With DFT (PBEsol), we obtain for ordered PbS0.25Se0.75 (space group Imma) a relative energy vs. Pmm2 ordering of -0.850 meV/atom.

Calculations on HfZrCN (space group P1) with r2SCAN meta-GGA (remark: doubtful: it includes the strain energy of another functional's geometry) yield a relative energy vs. Pmm2 ordering of -0.514 meV/atom.

Calculations on Ga3AlP2As2 (space group I2_12_12_1) with DFT (PBEsol) yield a relative energy vs. Pmm2 ordering of 0.378 meV/atom.

Calculations on GaAlPSb (space group P222_1) with optB88-vdW (remark: doubtful: it includes the strain energy of another functional's geometry) yield a relative energy vs. Pmm2 ordering of -0.175 meV/atom.

Calculations on InGaAsSb (space group I-4m2) with PBE+D3 (remark: doubtful: it includes the strain energy of another functional's geometry) yield a relative energy vs. Pmm2 ordering of 4.083 meV/atom.

With r2SCAN meta-GGA, we obtain for Sr2HfTiO6 (space group P4/mmm) (remark: doubtful: it includes the strain energy of another functional's geometry) a relative energy vs. Pmm2 ordering of -2.542 meV/atom.

With DFT (PBEsol), we obtain for Mg4SSeTe2 (space group Pm) a relative energy vs. Pmm2 ordering of -10.87 meV/atom.

Calculations on ordered InP0.5Sb0.5 (space group P-4m2) (P-4m2 order with 67% unlike pairs) with LAK (remark: doubtful: it includes the strain energy of another functional's geometry) yield a relative energy vs. Pmm2 ordering of 4.891 meV/atom.

Calculations on ordered GaAs0.25Sb0.75 (space group Fmm2) with DFT (PBE) yield a relative energy vs. Pmm2 ordering of -2.505 meV/atom.

Calculations on ordered Ta0.5Nb0.5P (space group Pmc2_1) with rev-vdW-DF2 (remark: doubtful: it includes the strain energy of another functional's geometry) yield a relative energy vs. Pmm2 ordering of 0.107 meV/atom.

Calculations on ordered Ta0.25Nb0.75Sb (space group Cm) with DFT (PBEsol) (remark: doubtful: it includes the strain energy of another functional's geometry) yield a relative energy vs. Pmm2 ordering of -0.385 meV/atom.

With SCAN, we obtain for AgCd2AlTe4 (space group Amm2) (remark: doubtful: it includes the strain energy of another functional's geometry) a relative energy vs. Pmm2 ordering of -15.32 meV/atom.